compound, symmetry, functional, non-dispersion part of the exfoliation energy [meV/Å²]
La2SiCl2, R-3m, r²SCAN+D4, 2.0